Compound & Symmetry & System & Functional & Remark & Result \\
\hline
Sc$_4$SbN$_3$ & P6$_3$/mmc & at 600 K & DFT (r2SCAN) & - & median phonon MFP for thermal transport 7.2 nm; median group velocity of heat-carrying phonons 2.9 km s⁻¹; median heat-carrier lifetime 2.5 ps \\
Ag2MgSnSe4 & I-42m & - & r²SCAN+rVV10 and r²SCAN & - & frequency of the strongest IR mode 261 cm-1; highest infrared intensity among the vibrational modes 544 km/mol; infrared intensity sum 1328 km/mol; ω$_{LO}$,max 296 cm-1 \\
WK$_2$O$_4$ & C2/m & n-type conduction & HSE06 + SOC & - & (S²σ/τ)_max at T = 300 K 3.4 ×10¹⁰ W/(m K² s); (S²σ/τ)_max at T = 600 K 9.4 ×10¹⁰ W/(m K² s); (S²σ/τ)_max at T = 900 K 15 ×10¹⁰ W/(m K² s) \\
melilite-type Be$_2$Pr$_2$GeO$_7$ & - & - & DFT (r2SCAN) & - & Fröhlich coupling constant α$_h$ 5.5; Frohlich parameter (electron) 2.0 \\
V$_2$CaO$_6$ & C2/m & at 300 K & DFT (r2SCAN) & - & intragrain lattice thermal conductivity along a for a grain size of 100 nm 2.0 W m⁻¹ K⁻¹; phonon thermal conductivity in the b direction inside one 100 nm grain 5.8 W m⁻¹ K⁻¹; lattice contribution to the thermal conductivity along c within one grain of size 100 nm 2.8 W m⁻¹ K⁻¹ \\
GaNaK$_2$P$_2$ & Ibam & - & r²SCAN+rVV10 & - & vibrational Helmholtz energy A$_{vib}$ at 50 K 31 meV per atom; vibrational Helmholtz energy A$_{vib}$ at 100 K 27 meV per atom; vibrational Helmholtz energy A$_{vib}$ at 200 K 8 meV per atom; vibrational Helmholtz energy A$_{vib}$ at 298 K -22 meV per atom; vibrational Helmholtz energy A$_{vib}$ at 600 K -156 meV per atom; vibrational Helmholtz energy A$_{vib}$ at 1000 K -394 meV per atom \\
Mg2MnN3 & Cmc21 & - & r²SCAN and HSE06 & - & max. thickness-shear k² 60.5 %; largest effective e$_{31}$ of a substrate-clamped film 5.43 C/m²; energy-harvesting figure of merit FOM_max 101 GPa \\
BiCuP2Se6 & R-3 & - & r²SCAN + SOC & The undoped crystal's own electrons and holes change the coefficient by 10 μV/K or more up to 10¹⁸ per cm³ at 900 K, and the second set's often at heavier doping and lower temperature too. Those values hang on the gap, and on giving electrons and holes the same relaxation time. r2SCAN usually makes a gap too narrow. HSE06 gives these bands a gap of 1.61 eV & ratio of electrical conductivity to relaxation time at 900 K without doping 0.0052 ×10¹⁸ per Ω m s \\
Zr$_3$SiO$_8$ & I$\bar{4}$2m & - & DFT (r2SCAN) & signs depend on the cell's orientation & ionic contribution to the Pockels coefficient r$_{41}$ -2.19 pm/V; ionic contribution to the Pockels coefficient r$_{63}$ -1.16 pm/V \\
Mn$_2$ZnO$_6$ & P$\bar{3}$1m & at 600 K & r²SCAN+U & - & cutoff frequency for 50% of the phonon heat transport 91 cm-1; cutoff frequency for 90% of the phonon heat transport 298 cm-1 \\
layered perovskite MnRb$_2$F$_4$ & - & - & r²SCAN+U & - & one-dimensional rms displacement of Rb atoms at 298 K 0.127 Å; one-dimensional rms displacement of Mn atoms at 298 K 0.093 Å; one-dimensional rms displacement of F atoms at 298 K 0.137 Å \\
Zn$_2$SiO$_4$-III & Pnma & p-type conduction & HSE06 + SOC & - & (S²σ/τ)_max at T = 300 K 14 ×10¹⁰ W/(m K² s); (S²σ/τ)_max at T = 600 K 26 ×10¹⁰ W/(m K² s); (S²σ/τ)_max at T = 900 K 31 ×10¹⁰ W/(m K² s) \\
NbTiBiO$_6$ & P1 & - & DFT (r2SCAN) & - & maximum Pockels coefficient r$_{max}$ 8.81 pm/V; largest EO figure of merit n³r 105 pm/V; highest n³r normalized by the relative permittivity in the field direction 3.39 pm/V \\
SrMg$_2$P$_2$O$_8$ & P$\bar{3}$ & - & DFT (r2SCAN) & without LO-TO splitting & highest phonon wavenumber at q = 0 (without LO–TO splitting) 1192 cm-1 \\
GaH$_6$B & C2/c & n-type conduction & r²SCAN + SOC & - & thermoelectric power (TEP) at 300 K with doping of 1e+18 per cubic centimetre -491 uV/K; thermoelectric power (TEP) at 300 K with doping of 1e+19 per cubic centimetre -300 uV/K; thermoelectric power (TEP) at 300 K with doping of 1e+20 per cubic centimetre -153 uV/K; thermoelectric power (TEP) at 300 K with doping of 1e+21 per cubic centimetre -57 uV/K \\
V$_2$CaO$_4$ & P2$_1$/m & - & r²SCAN+U & without LO-TO splitting & highest phonon wavenumber at q = 0 (without LO–TO splitting) 664 cm-1 \\